First-principles data

r²SCAN+rVV10 run on orthorhombic Sr2Nb2O7(010)/tetragonal Pb2ZrTiO6(110) [perovskite (100)] junction finished: work per unit area to separate the interface into two free surfaces = 1.16 J/m2, minimum atom–atom distance between film and substrate = 2.18 Å, interface dipole Δ = -0.19 eV
r²SCAN+rVV10 with HSE06 band edges run on orthorhombic Pd3S(110) on a cubic MgAl2O4(110) substrate (remark: this method failed a lab check: a barrier's change between two metals on one substrate) finished: electron injection barrier = 3.66 eV, hole injection barrier = 3.61 eV
r²SCAN+rVV10 with HSE06 band edges run on Pm-3m Ca3SnO(100) on Pnma GeSe(100) finished: valence band discontinuity ΔE_v (positive if higher in the film) = 1.48 eV, conduction band discontinuity ΔE_c (positive if higher in the film) = 0.39 eV
r2SCAN run on V5Si3 on Ge(110) finished: areal energy density of the interface = 1.47 J/m2
r2SCAN run on Sn in place of Ge or Si at the interface of CoSi2(001) on Si0.5Ge0.5(001), 1.62×10¹⁴ per cm² (remark: the contact is strongly strained; an idealized interface; this method failed its lab check) finished: energy change on moving the impurity from the main interface site to the Ge site in the second atomic layer of Si0.5Ge0.5 = 0.00 eV, energy of the Ge-site substitutional defect in the first atomic layer on the Si0.5Ge0.5 side, relative to the primary interface site = 0.17 eV, E_rel (Si site, CoSi2 interior, main interface site = 0) = 0.95 eV
r²SCAN with hybrid band edges run on a-Tm0.5Zn0.5O0.91N0.23 deposited on 4H-SiC (remark: a learned potential made the glass; 4f levels left out) finished: valence band discontinuity ΔE_v (positive if higher in the semiconductor) = 1.068 eV
r2SCAN run on Sr3W/a-ZrO2 (remark: a learned potential made the glass; this method failed a lab check: effective work function on HfO₂) finished: effective work function (EWF) = 3.592 eV
r²SCAN+rVV10 run on stannite Cu2CdGeTe4(001)/cubic SrZrO3(100) junction finished: work per unit area to separate the interface into two free surfaces = 0.87 J/m2, minimum atom–atom distance between film and substrate = 1.91 Å, interface dipole Δ = 0.60 eV
r²SCAN with HSE06 band edges run on Zr2Ni in contact with GaSb(001) (remark: this method failed its lab check) finished: electron injection barrier = 0.31 eV, hole injection barrier = 0.23 eV
r²SCAN+rVV10 with HSE06 band edges run on PbFCl-type LaSF(001)/cubic GaN(100) heterojunction finished: valence band discontinuity ΔE_v (positive if higher in the film) = -0.12 eV, conduction band discontinuity ΔE_c (positive if higher in the film) = -0.77 eV
r²SCAN+rVV10 with HSE06 band edges run on tetragonal CuInSe2(110)/cubic SiGe(110) heterojunction (remark: not checked against measurements) finished: valence band discontinuity ΔE_v (positive if higher in the film) = -0.64 eV, conduction band discontinuity ΔE_c (positive if higher in the film) = -0.90 eV
r2SCAN run on TiGe2(010)/Ge(001) contact with Sb dopant atoms on interfacial Ge sites, 1.24×10¹⁴ cm⁻² (remark: the Fermi level reaches a band edge; an idealized interface; this method failed its lab check) finished: electron Schottky barrier height = 0.27 eV, hole Schottky barrier height = 0.08 eV
HSE06+SOC run on Ge0.96875Sn0.03125/Al0.3125Ga0.6875As (substrate: Ge(110)) finished: valence band discontinuity ΔE_v (positive if higher in the first layer) = 0.860 eV, calculated E_g(first layer) = 0.579 eV, calculated E_g(second layer) = 1.719 eV
r2SCAN run on Ni5Ga3 on c-BN(001) finished: areal energy density of the interface = 4.63 J/m2
HSE06+SOC run on MgS/Al0.75Ga0.25As0.9375Sb0.0625 (substrate: Ge(110)) finished: valence band discontinuity ΔE_v (positive if higher in the first layer) = -2.590 eV, calculated E_g(first layer) = 4.534 eV, calculated E_g(second layer) = 1.766 eV
r²SCAN+rVV10 with dielectric-dependent hybrid r²SCAN band edges run on F-43m GaAs(110) on Fd-3m Ge(110) (remark: this method missed its lab check) finished: conduction band discontinuity ΔE_c (positive if higher in the film) = 0.12 eV; vs measured: the interface of GaAs with Ge: conduction band offset = 0.15 eV (in size, 298 K, non-degenerate p-type Ge on non-degenerate GaAs, approximate, derived from built-in voltages)
r²SCAN+rVV10 run on Sb(0001) on CaWO4(001) (scheelite structure) finished: interfacial spacing d = 2.77 Å
r²SCAN+rVV10 run on monolayer WS2 supported on Bi(01-12) finished: work of separation without relaxation = 0.339 J/m2, work function Φ of the contact = 4.201 eV, E_vac(with sheet) − E_vac(without sheet) = 0.173 eV
r²SCAN+rVV10 run on F-43m NbRuSb(100) on I4/mcm SrS2(001) finished: work per unit area to separate the interface into two free surfaces = 3.01 J/m2, minimum atom–atom distance between film and substrate = 2.44 Å, interface dipole Δ = -2.03 eV
r2SCAN run on YGa2 in contact with α-Ga2O3(0001) finished: areal energy density of the interface = -1.75 J/m2
r²SCAN+rVV10 run on orthorhombic LaOS(110)/trigonal La2O3(01-11) junction finished: work per unit area to separate the interface into two free surfaces = 0.91 J/m2, minimum atom–atom distance between film and substrate = 2.31 Å, interface dipole Δ = -0.23 eV
r²SCAN+rVV10 with HSE06 band edges run on hexagonal Zr(0001) on a trigonal GaPO4(0001) substrate (remark: this method failed a lab check: a barrier's change between two metals on one substrate) finished: electron injection barrier = 1.16 eV, hole injection barrier = 5.55 eV
r²SCAN+rVV10 with HSE06 band edges run on rhombohedral Ca2PI(10-11)/cubic SiGe(110) heterojunction finished: valence band discontinuity ΔE_v (positive if higher in the film) = -1.31 eV, conduction band discontinuity ΔE_c (positive if higher in the film) = 0.01 eV
r²SCAN+rVV10 run on tetragonal CuInS2(103)/tetragonal AgAlS2(103) heterojunction (remark: not checked against measurements) finished: valence band discontinuity ΔE_v (positive if higher in the film) = 1.00 eV, conduction band discontinuity ΔE_c (positive if higher in the film) = -1.17 eV